According to ωB97X-D3(BJ), an intermediate of the gas-phase ligand exchange Rh(CH2CHCH2)3 + Al(N(CH3)2)3 → Rh(CH2CHCH2)2(N(CH3)2) + Al(CH2CHCH2)(N(CH3)2)2 (on the singlet surface, new bonds made with the old ones still present) has a Al-C distance (bond that the reaction forms) of 2.03 Å and a Al-C Mayer bond order (bond that the reaction forms) of 1.01.